DFT results

Formula; Symmetry; System; Method; Result
TiGeSi; -; film, in (010) orientation,, film thickness ~8 Å, plane indexed on the ordered lattice, Ta replacing the outermost Ge atoms; DFT (LDA); "nearest-neighbor distance averaged over all atoms 2.511 Å; thickness between the outermost atoms 7.099 Å; substituent–host nearest-neighbor distance in the film 2.548 Å"
B33 NiZr(001) slab; -; film thickness 12.2 Å; DFT-PBE; "nearest-neighbor distance averaged over all atoms 2.603 Å; slab thickness d between the centres of the outermost atoms 10.03 Å; separation of the closest pair of atoms 2.565 Å"
strontium platinum arsenide (SrPtAs); P6_3/mmc, no. 194; (11-20) slab, film thickness 8.6 Å; DFT-PBE; "nearest-neighbor distance averaged over all atoms 2.670 Å; slab thickness d between the centres of the outermost atoms 6.851 Å; separation of the closest pair of atoms 2.404 Å"
strontium zirconium tin oxide (Sr2ZrSnO6); P4/mbm, no. 127; (100) slab, film thickness 11.6 Å; DFT-PBE; "nearest-neighbor distance averaged over all atoms 2.134 Å; slab thickness d between the centres of the outermost atoms 10.77 Å; separation of the closest pair of atoms 1.935 Å"
ReTe2 (rhenium ditelluride); Pa-3, no. 205; (001) slab, film thickness 9.8 Å; DFT-PBE; "nearest-neighbor distance averaged over all atoms 2.639 Å; slab thickness d between the centres of the outermost atoms 8.221 Å; separation of the closest pair of atoms 2.579 Å"
α′-FeCo(110) slab; -; film thickness 9.9 Å; DFT-PBEsol; "nearest-neighbor distance averaged over all atoms 2.387 Å; slab thickness d between the centres of the outermost atoms 7.971 Å; separation of the closest pair of atoms 2.326 Å"
polar orthorhombic hafnium dioxide(100) slab; Pca2_1, no. 29; film thickness 7.8 Å; DFT-PBEsol; "nearest-neighbor distance averaged over all atoms 2.000 Å; slab thickness d between the centres of the outermost atoms 7.311 Å; separation of the closest pair of atoms 1.969 Å"
In; I4/mmm; (100) surface, 6.7 Å film; DFT-r2SCAN; "nearest-neighbor distance averaged over all atoms 3.194 Å; slab thickness d between the centres of the outermost atoms 4.766 Å; separation of the closest pair of atoms 3.194 Å"
zinc-blende magnesium telluride(110) slab; -; film thickness 9.2 Å; DFT-PBE; "nearest-neighbor distance averaged over all atoms 2.760 Å; slab thickness d between the centres of the outermost atoms 7.310 Å; separation of the closest pair of atoms 2.748 Å"
Li-Rh-Al compound LiRhAl2; Fm-3m, no. 225; (110) slab, film thickness 10.6 Å; DFT-PBEsol; "nearest-neighbor distance averaged over all atoms 2.537 Å; slab thickness d between the centres of the outermost atoms 9.230 Å; separation of the closest pair of atoms 2.475 Å"
α′-Ag3In; Pm-3m; (111) surface, 7.3 Å film; DFT-PBE; "nearest-neighbor distance averaged over all atoms 2.973 Å; slab thickness d between the centres of the outermost atoms 5.287 Å; separation of the closest pair of atoms 2.966 Å"
Fe-Ir-Al compound FeIrAl2; Fm-3m, no. 225; (110) slab, film thickness 8.3 Å; DFT-PBEsol; "nearest-neighbor distance averaged over all atoms 2.511 Å; slab thickness d between the centres of the outermost atoms 6.439 Å; separation of the closest pair of atoms 2.495 Å"
vacancy-ordered double perovskite cesium hexachloroplumbate(IV); -; (111) slab, film thickness 18.8 Å; DFT-PBE; "nearest-neighbor distance averaged over all atoms 2.840 Å; slab thickness d between the centres of the outermost atoms 15.50 Å; separation of the closest pair of atoms 2.564 Å"
Ga2Al4Te3Se3; -; 2D sheet; DFT-PBE; "nearest-neighbor distance averaged over all atoms 2.542 Å; thickness between the outermost atoms 4.967 Å; a-axis length 6.865 Å; average distance between Al and its 4 nearest neighbours 2.566 Å; average distance between Ga and its 4 nearest neighbours 2.609 Å"
Zn2SO; Cm; (010) surface, 10.4 Å film; DFT-PBEsol; "nearest-neighbor distance averaged over all atoms 2.020 Å; slab thickness d between the centres of the outermost atoms 9.621 Å; separation of the closest pair of atoms 1.867 Å"
HfTiCN(110) slab; P4/mmm, no. 123; film thickness 8.9 Å; DFT-PBEsol; "nearest-neighbor distance averaged over all atoms 2.129 Å; slab thickness d between the centres of the outermost atoms 6.779 Å; separation of the closest pair of atoms 1.998 Å"